First-principles data

According to r2SCAN+rVV10, a neutral Ag-on-Co antisite (next to 4 Ag, 6 Co and 2 Ni) in Co4Ni3Ag in P2/m (32-atom cell, from the pure elements) has a formation energy of 0.9 eV.

At the SevenNet-l3i5 (machine-learned potential) level, a neutral tellurium monovacancy (V$_{Te}$) (site 1 of 2) in TiPt$_4$Se$_8$Te$_2$ in #156 (45-atom host supercell, chemical potentials taken from the elemental phases) (remark: doubtful: it includes the strain energy of another functional's geometry) shows a formation energy of 0.8 eV.